DFT results

A cadmium–oxygen defect pair (Cd_Ga–O_P) in gallium monophosphide (charge -2, atom: Cd with 1 O at 2.32 Å, 3 P at 2.57 to 2.72 Å and 1 Ga at 2.79 Å, part of the defect) was studied in r2SCAN ΔSCF (remark: such values missed their lab check, which had only other elements; one k-point can split like atoms by about 0.3 eV), where its Cd 3d XPS chemical shift vs. Cd on the Ga site (q = -1) equals -0.40 eV, its Cd 3d BE shift due to initial-state effects, relative to the Cd-on-Ga defect at q = -1 equals -0.51 eV and its final-state contribution to the Cd 3d core-level shift relative to Cd on the Ga site in charge state -1 equals 0.11 eV. Within PBEsol ΔSCF on r2SCAN geometries, cadmium-site indium in cadmium(II) telluride (charge +1, atom: Cd with 4 Te at 2.83 to 2.89 Å, 4.7 Å from the defect) (remark: such values missed their lab check, which had only other elements) is found to have a Cd 3d core-level shift relative to the perfect crystal of 0.27 eV. A cadmium–gallium defect pair (Cd_Ga–Ga_i) in gallium mononitride (charge 0, atom: Cd with 4 N at 2.12 to 2.29 Å and 1 Ga at 2.71 Å, part of the defect) was studied in PBEsol ΔSCF on r2SCAN geometries (remark: such values missed their lab check, which had only other elements), where its Cd 3d XPS chemical shift vs. Cd on the Ga site (q = -1) equals 0.94 eV.